Calculated properties

SnSe (space group P21/m) by HSE06 -> calculated band gap 0.9 eV; vs expt.: SnSe (Pnma): band gap = 0.92 eV (single crystal, grown by chemical vapour transport)